Simulation summary

According to r²SCAN+U, copper metavanadate (CuV2O6) in P21/c has a net moment of 0.00 μB per atom.

According to r2SCAN, Ac2 O7 Te2 in Fd-3m has a density of 7.69 g/cm³, an energy above competing phases of 220 meV/atom and a cohesive energy of 5.05 eV/atom.

At the HSE06 level, O23 Si12 in C2 shows a calculated band gap of 5.74 eV.

According to r2SCAN, Pt6 Sn1 Ti1 in R-3m has an energy of formation of -0.66 eV per atom.

According to r²SCAN+U+rVV10, the (0001) surface of RbFe(CO3)2 in R3 has a surface energy of 0.47 J/m².

According to r2SCAN, Sb2 Te20 Tm11 in P2/m has a density of 6.88 g/cm³, an energy above competing phases of 26 meV/atom and a states at Fermi level of 0.26 per eV per atom.

At the the study of adsorption in HSE06 (starting from r²SCAN+rVV10's structures) level, a (001) slab of lanthanum(III) selenide (La2Se3) in I-42d (slab: large) shows an adsorption energy of CO by HSE06 of -0.34 eV.

According to r2SCAN, LaYAl2O6 in Pbcm has a net moment of 0.00 μB per atom.

At the r2SCAN level, Al2 F8 Pd1 in C2/m shows an energy of formation of -3.15 eV per atom.

At the r²SCAN+rVV10 level, Ga7 Rb2 Te1 in R-3m shows a mean surface energy of the equilibrium shape of 0.28 J/m², a share of the equilibrium shape on its main form of face of 61 %, a flatness of the equilibrium shape of 2.83, an elongation of the equilibrium shape of 1, a sphericity of the equilibrium shape of 0.74 and a formation energy of a 5 nm particle of -0.266 eV per atom.

According to r²SCAN+D4, Hf1 Li2 N2 in P-3m1 has a density of 7.46 g/cm³ and an energy above competing phases of -114 meV/atom.

At the r²SCAN, harmonic level, Al1 La1 Nb4 O14 Si1 Sr3 in P21 shows a lowest optical phonon at Γ (negative if imaginary) by r2SCAN of 30 cm⁻¹, a highest phonon at Γ without the LO shift by r2SCAN of 1021 cm⁻¹, a lowest phonon among the waves that double the cell (negative if imaginary) by r2SCAN of 19 cm⁻¹, a most imaginary phonon (negative, or 0 if there is none) by r2SCAN of 0 cm⁻¹, a top of the phonon spectrum by r2SCAN of 1042 cm⁻¹ and a mean phonon frequency by r2SCAN of 380 cm⁻¹.

According to r2SCAN, Fe2PtSi in F-43m has a density of 10.94 g/cm³, an energy above competing phases of 88 meV/atom, a cohesive energy of 5.23 eV/atom and a states at Fermi level of 0.36 per eV per atom.

At the r2SCAN level, Ga1 Na1 O3 Sr1 in Pna21 shows a density of 4.21 g/cm³, an energy above competing phases of -6 meV/atom and a cohesive energy of 4.74 eV/atom.

According to r2SCAN, Mn1 Na1 O4 Y1 in Pbcm has an energy of formation of -2.65 eV per atom.

According to HSE06, Co2 Ge1 Sn1 in P21/c has a calculated band gap of 0.29 eV.

At the PBEsol level, Au1 C2 Sn1 Ta3 in P2/m shows a net moment of 0.00 μB per atom.

At the HSE06 level, Ag2 Cd1 Ge1 Se4 in P-42m shows a calculated least direct gap of 0.89 eV.

According to r2SCAN, LiPt4Sn7 in P-43m has a net moment of 0.00 μB per atom.

At the r2SCAN level, C4 Ta1 Ti2 V3 in R-3m shows an energy of formation of -0.76 eV per atom.

At the r2SCAN level, Fe1 Ga3 La4 O12 in P-1 shows a shear modulus of 87 GPa and a Young's modulus of 225 GPa.

At the r2SCAN level, a (001) slab of As4 Ir2 Sn1 Te1 in Pnnm shows a work function of 4.83 eV.

According to r2SCAN, O10 Rb1 V4 in P21/m (remark: the magnetic order is undecided) has a largest atomic moment of 0.26 μB, a magnetisation of 0.05 T and a lead of parallel spins over the best other order of 0.0 meV per magnetic atom.

According to r2SCAN, Br4 Cs2 Sr1 in Cmce has a volume of 45.5 Å³ per atom.